Simulation summary

TiW3 (space group P4/mmm) by SOGGA => V/N 15 Å^3/atom